1. tetragonal FePt2Ni9 in P4/mmm, tetragonal: DFT (PBE) V/N 12 Å^3/atom
2. orthorhombic Cs2PbSnIBr5 in Pmmm, orthorhombic: DFT (PBEsol) V/N 41 Å^3/atom
3. rhombohedral ordered Cd0.5Zn0.5O in R-3m, rhombohedral: AM05 V/N 11 Å^3/atom
4. tetragonal PbSrSn2O6 in P4/mmm, tetragonal: DFT-LDA enthalpy of formation -2.1 eV per atom